Calculated properties

Crystal & Symmetry & System & Method & Remark & Result \\
\hline
elementary step SiCl$_{3}$I* → SiCl$_{3}$* + I* on the Ni-terminated (100) surface of δ-Ni$_{2}$Si (axes b < a < c) & - & - & harmonic transition-state theory on RPBE//rev-vdW-DF2 & - & log10(k$_{1}$/s⁻¹), forward step, T = 200 °C 7.5; log10(k$_{1}$/s⁻¹), forward step, T = 300 °C 8.5; log10(k$_{1}$/s⁻¹), forward step, T = 400 °C 9.2; lg(k$_{rev}$/s⁻¹) at 300 °C, site-normalised, unit coverages -4.8; log10 of the reactive uptake coefficient per gas-surface collision at T = 300 °C -7.2 \\
F_i in amorphous InGaZnO$_{4}$ generated with a cooling rate of 3 K/ps & - & at a site where it rests at charge -1 as a fluoride ion, with F bonded to Ga at 2.00 Å, Ga at 2.05 Å, Fermi level at the conduction band minimum, against ½F2 & DFT-r2SCAN & a learned potential made the glass; not checked against measurements; one site in one model & formation energy in charge state -1 -2.90 eV \\
C5H5 adsorbed on the Co/Si-terminated CoSi$_{2}$(110) surface & - & 1.62 nm² cell & r2SCAN+rVV10//rev-vdW-DF2 & not checked against measurements & integral formation energy per adsorbate at 0.6 nm⁻², CH$_{4}$(g)/H$_{2}$(g) references 5.53 eV; integral formation energy per adsorbate at 1.2 nm⁻², CH$_{4}$(g)/H$_{2}$(g) references 5.38 eV; integral formation energy per adsorbate at 1.9 nm⁻², CH$_{4}$(g)/H$_{2}$(g) references 5.31 eV; integral formation energy per adsorbate at 2.5 nm⁻², CH$_{4}$(g)/H$_{2}$(g) references 5.46 eV; integral formation energy per adsorbate at 3.7 nm⁻², CH$_{4}$(g)/H$_{2}$(g) references 5.99 eV; integral formation energy per adsorbate at 4.9 nm⁻², CH$_{4}$(g)/H$_{2}$(g) references 6.31 eV \\
gas-phase bond cleavage in WO2(OH)2⁻ yielding WO(OH)2 + O⁻ & - & - & ωB97M-V//ωB97X-D3(BJ) & not checked against measurements & dissociation energy at 0 K 6.48 eV \\
the reaction Ru(dmbd)(CO)3* + O* → Ru(dmbd)(CO)2* + CO2* on Ru(0001) precovered with 5.0 O per nm² & - & 1.59 nm² cell, dmbd: 2,3-dimethylbutadiene & harmonic transition-state theory on optB88-vdW//rev-vdW-DF2 & the same calculation in rev-vdW-DF2 missed its lab check on clean surfaces' barriers; only an estimate, as no saddle converged; may be too fast, as any rise to the separated fragments isn't counted & log10 of the forward rate constant in s⁻¹ at 200 °C, per site at unit coverages -4.9; log10 of the forward rate constant in s⁻¹ at 300 °C, per site at unit coverages -1.6; log10 of the forward rate constant in s⁻¹ at 400 °C, per site at unit coverages 0.8 \\
bare W(110) & - & ordered monolayer of the amine C6H7N (R-NH2 → RNH2*, R = phenyl) & r2SCAN+rVV10 on rev-vdW-DF2 geometries & this kind of calculation missed its lab check & SAM packing density with the lowest energy per adsorbate (3.54 vs 4.04 vs 4.72) 4.04 molecules/nm² \\
Al adatom on Al-terminated Cmmm Al2Ti(110) & - & ideal cut, lowest-energy termination, with the a axis shorter than b & DFT-PBEsol & not checked against measurements; this ideal face wouldn't be stable in equilibrium & E$_{f}$^eff at 300 °C (relative to stoichiometric bulk) 0.12 eV \\
Si$_{2}$ON$_{2}$ & Cmc2$_{1}$, no. 36 & Au$_{\mathrm{i}}$, with the pure elements as reservoirs & r2SCAN with HSE06 band edges & a lower state may be missing; not checked against measurements & defect formation enthalpy with the Fermi energy at midgap 4.12 eV; favoured charge state with the Fermi energy at the middle of the band gap 1 e \\
magnesium-doped HfO$_{2}$ in the polar Pca2_1 phase, Mg on 3.12% of cation sites with compensating V_O on 1.56% of O sites & - & (001) film at -2% biaxial strain, one quasi-random Hf31MgO63 cell & DFT (LDA) & not checked against measurements & mean static dielectric constant at fixed strain 19.8; out-of-plane static dielectric constant at fixed strain 20.9; direction-averaged optical permittivity 5.10; ε$_{11}$^S (static, a = long axis) 17.6; low-frequency dielectric constant along [010], clamped cell 20.9; low-frequency dielectric constant along [001], the polar axis, at constant strain 20.9 \\
breakup of the free negative ion MoF⁻ into atomic molybdenum and F⁻ & - & - & ωB97M-V//ωB97X-D3(BJ) & not checked against measurements; a ground state's spin is unsure & dissociation energy at 0 K 2.40 eV \\
SiClI$_{3}$(ads) → SiI$_{3}$(ads) + Cl(ads) on Si-terminated NbSi$_{2}$(10$\bar{1}$2) & - & - & rev-vdW-DF2 & not checked against measurements & reaction energy E$_{rxn}$, non-interacting separate adsorbates -1.44 eV \\
In at the Σ3 (112)[1-10] symmetric tilt grain boundary in fcc Cu & - & one solute atom per 0.63 nm² & RPBE & only its sign in r2SCAN was checked against measurements & Rice-Wang embrittlement energy per solute atom, signed negative for embrittlers and positive for cohesion enhancers, solute not redistributed after cleavage -0.37 eV \\